Computed values

Within r2SCAN+rVV10, Al4As2S3 in Cmc21, #36 is found to have a K_0 of 46 GPa. gallium titanium nitride (GaTi8N4) in I4/m, #87 was studied in r²SCAN, where its density ρ equals 5.20 g cm⁻³, its energy above the convex hull of competing phases equals 49 meV per atom, its E_coh per atom equals 5.96 eV/atom and its N(E_F) equals 0.51 per eV per atom. Al2AsP in I-42d, #122 was studied in r2SCAN+rVV10, where its net magnetization equals 0.00 Bohr magnetons per atom. Within r2SCAN+U, BaNiAs2O7 in P-1 is found to have a density ρ of 4.93 g cm⁻³ and an energy above the convex hull of competing phases of 19 meV per atom. TlLaMgTeO6 in P4/nmm, #129 was studied in HSE06, where its calculated energy gap equals 2.98 eV. Within HSE06, copper zinc bromide (Cu2Zn3Br8) in P-4, #81 is found to have a calculated energy gap of 3.21 eV. Within HSE06, Cs2HgTe in Fm-3m is found to have a calculated smallest direct gap of 2.69 eV and a calculated band gap with SOC of 2.21 eV. Sr3V2O8 in R-3m was studied in r2SCAN+U, where its density ρ equals 4.47 g cm⁻³ and its energy above the convex hull of competing phases equals -85 meV per atom.